| compound | system | method | remark | initial-state ΔBE(O 1s) vs. the O mean in the defect-free film [eV] | ΔE_B(O 1s, initial state) with respect to the same site in the defect-free cell [eV] |
|---|---|---|---|---|---|
| amorphous InGaZnO₄ (a-InGaZnO₄) | O atom (neighbours Ga at 1.95 Å (which has 3 O), Ga at 1.96 Å (5 O), In at 2.06 Å (4 O); 2.37 Å from the defect) at an O vacancy (charge 0; the missing O was bonded to 2 In, 1 Ga and 1 Zn; nearest metals Ga at 1.4 Å, In at 2.0 Å, Zn at 2.5 Å, In at 2.7 Å and Zn at 3.2 Å) | r2SCAN | not checked against measurements; a learned potential made the glass; with the core hole its sign may differ | 0.05 | -0.35 |